We ran GGA-PBEsol on Mg1 Se3 Te1 Zn3 [Amm2, #38] (remark: without LO-TO splitting) and found that its highest zone-center phonon frequency is 285 cm-1.